Calculated properties

1. Al7 B1 N8 in Cm, monoclinic, point defect $\mathrm{Mn_{B}}$, alloy with an ordered atomic arrangement: DD-RSH-CAM distance from the Mn atom to its nearest neighbour, N (charge -1) 2.11 Å, displacement of the Mn atom from the lattice site (charge -1) 0.10 Å, distance from the Mn atom to its nearest neighbour, N (charge -3) 2.09 Å, displacement of the Mn atom from the lattice site (charge -3) 0.11 Å